[DFT-r2SCAN] Pt2TiSn (Cmcm): electronic density of states at the Fermi level N(E_F) = 0.47 per eV per atom